compound  case  method  remark  result
amorphous InGaZnO4 with 6.9 OH per nm²  band of the symmetric C-H stretch of CH3 bonded to Al (2 modes per cell) at the reacting site after the step O-H* + AlMe3 → O-AlMe2* + CH4, 1.2 nm² cell  PBEsol  not checked against measurements; one small patch, and a learned potential made the glass; the product may have lower forms; rough, from few k-points  infrared intensity (per cell, summed over both in-plane directions) 66 km/mol
clean Ni(111)  band of the Mo-Cl stretch of Cl bonded to Mo (one mode per cell) at the reacting site after the step MoO2Cl2 → MoO2Cl* + Cl*, slab model with a cell area of 0.8 nm²  PBEsol  not checked against measurements; the product may have lower forms  infrared intensity (per cell, field normal to the surface) 29 km/mol
bare wurtzite ZnO(10-10)  band of the antisymmetric Zn-O stretch of O bonded to Mo and three Zn (mixed with the antisymmetric Mo-O stretch of O bonded to Mo and three Zn; the higher in wavenumber of 2 such; one mode per cell) at the reacting site after the step MoO2Cl2 → MoO2Cl* + Cl*, 1.3 nm² cell  r2SCAN+rVV10  not checked against measurements; the product may have lower forms; less sure, as it couples to atoms that were held  infrared intensity (per cell, field normal to the surface) 0.3 km/mol
amorphous SiO2 with 4.1 OH per nm²  band of the antisymmetric C-H stretch of CH2 bonded to C and O (mixed with the antisymmetric C-H stretch of CH3 bonded to C; one mode per cell) at the reacting site after the step O-H* + SiMe3(OEt) → O-SiMe2(OEt)* + CH4, 1.5 nm² cell  rev-vdW-DF2  not checked against measurements; one small patch, and a learned potential made the glass; the product may have lower forms  infrared intensity (per cell, field normal to the surface) 0.3 km/mol
HfO₂(001) (monoclinic, hydroxylated, 7.6 bridging OH/nm²)  band of the O-H stretch of hydrogen-bonded OH bonded to two Hf (the highest in wavenumber of 3 such; one mode per cell) at the reacting site before the step O-H* + (O)2HfCl2* → (O)3HfCl* + HCl (earlier: HfCl4 binds at O-H and loses Cl as HCl, then the grafted group loses Cl as HCl to another O-H; one surface proton had also moved), slab model with a cell area of 1.1 nm²  r2SCAN+rVV10  not checked against measurements  infrared intensity (per cell, field normal to the surface) 2.7 km/mol
(2×1)-reconstructed Si(100) surface with each dimer capped by one OH and one H and all OH on the same side of the row  band of the antisymmetric Hf-O stretch of O bonded to Hf and Si (mixed with the Si-O stretch of O bonded to Hf and Si; one mode per cell) at the reacting site after the step O-H* + O-HfCl3* → (O)2HfCl2* + HCl (earlier: HfCl4 binds at O-H and loses Cl as HCl), slab model with a cell area of 1.2 nm²  rev-vdW-DF2  not checked against measurements; the product may have lower forms  infrared intensity (per cell, field normal to the surface) 0.1 km/mol
clean Mo(110)  band of the Mo-C stretch of C bonded to three Mo, O and W (mixed with the skeletal bend at C bonded to O and W; skeletal bend at W bonded to five C and four Mo; the higher in wavenumber of 2 such; one mode per cell) at the reacting site after the step W(CO)6 → W(CO)5* + CO*, slab model with a cell area of 1.1 nm²  rev-vdW-DF2  not checked against measurements; the product may have lower forms  infrared intensity (per cell, field normal to the surface) 0.1 km/mol
clean Rh(111)  band of the rock of CH3 bonded to C (mixed with the C-C stretch of CH3 bonded to C; the 2nd highest in wavenumber of 3 such; one mode per cell) at the reacting site before the step Et* + H* → C2H6 (earlier: C2H6 dissociates at a bond to H), slab model with a cell area of 1.0 nm²  rev-vdW-DF2  not checked against measurements  infrared intensity (per cell, field normal to the surface) 0.9 km/mol
bare m-ZrO₂(1̄11)  band of the Hf-O stretch of O bonded to Hf and two Zr (mixed with the skeletal bend at Zr bonded to seven O; one mode per cell) at the reacting site after the step HfCl4 → HfCl3* + Cl*, slab model with a cell area of 1.3 nm²  r2SCAN+rVV10  not checked against measurements; the product may have lower forms  infrared intensity (per cell, field normal to the surface) 110 km/mol
(2×1)-reconstructed Ge(100) surface with each dimer capped by one OH and one H and all OH on the same side of the row  band of the twist of CH2 bonded to C and N (mixed with the wag of CH2 bonded to C and N; the higher in wavenumber of 2 such; one mode per cell) at the reacting site after the step O-H* + Hf(NEtMe)4 → O-Hf(NEtMe)3* + HNEtMe, slab model with a cell area of 1.3 nm²  r2SCAN+rVV10  not checked against measurements; the product may have lower forms  infrared intensity (per cell, field normal to the surface) 7.4 km/mol
β-Si₃N₄(0001) covered with NH₂ (6.0 nm⁻²) and NH (6.0 nm⁻²)  band of the antisymmetric Si-N stretch of NH bonded to two Si (2 modes per cell) at the reacting site before the step N-H* + MoCl5 → N-MoCl4* + HCl, slab model with a cell area of 1.5 nm²  PBEsol  not checked against measurements; less sure, as it couples to atoms that were held  infrared intensity (per cell, field normal to the surface) 6.0 km/mol
bare Ta(110)  band of the skeletal bend at CH bonded to two C and two Ta (mixed with the skeletal bend at Ta bonded to two C and 10 Ta; the higher in wavenumber of 2 such; one mode per cell) at the reacting site after the step RuCp2 → Ru(C5H5)* + C5H5*, 1.2 nm² cell  rev-vdW-DF2  not checked against measurements; the product may have lower forms  infrared intensity (per cell, field normal to the surface) 0.0 km/mol
bare Ru(0001)  band of the bend of CH bonded to two C and Ru (mixed with the bend of NH bonded to C and Ru; C-C stretch of CH bonded to two C and Ru; the 4th highest in wavenumber of 7 such; 3 modes per cell) at the reacting site after the step aniline → NHPh* + H* (aniline dissociates at a bond to H), 1.0 nm² cell  rev-vdW-DF2  not checked against measurements; the product may have lower forms  infrared intensity (per cell, field normal to the surface) 0.8 km/mol
clean Si₀.₅Ge₀.₅(001)(2×1)  band of the antisymmetric B-H stretch of BH2 bonded to Si (one mode per cell) at the reacting site after the step BH3(g) → BH2* + H* (at the two atoms of one dimer (bare Si and bare Si)), slab model with a cell area of 2.5 nm²  rev-vdW-DF2  not checked against measurements; the product may have lower forms  infrared intensity (per cell, field normal to the surface) 0.1 km/mol
clean Ir(111)  band of the rock of CH3 bonded to N (the 2nd highest in wavenumber of 3 such; one mode per cell) at the reacting site before the step NMe2* + H* → HNMe2 (earlier: HNMe2 dissociates at a bond to H), slab model with a cell area of 1.0 nm²  r2SCAN+rVV10  not checked against measurements  infrared intensity (per cell, field normal to the surface) 0.0 km/mol
bare GaAs(110)  band of the rock of CH3 bonded to Si (mixed with the antisymmetric Si-C stretch of CH3 bonded to Si; the 2nd highest in wavenumber of 3 such; 2 modes per cell) at the reacting site after the step SiMe3(NMe2) → SiMe3* + NMe2*, slab model with a cell area of 1.4 nm²  PBEsol  not checked against measurements; the product may have lower forms  infrared intensity (per cell, field normal to the surface) 0.9 km/mol
(OH + H)/AlN(101̄0) at full coverage (one OH atop each surface Al, one H atop each surface N)  band of the O-H stretch of weakly hydrogen-bonded OH bonded to Al (one mode per cell) at the reacting site after the step O-H* + MoO2Cl2 → O-MoO2Cl* + HCl, slab model with a cell area of 0.9 nm²  rev-vdW-DF2  not checked against measurements; the product may have lower forms  infrared intensity (per cell, field normal to the surface) 16 km/mol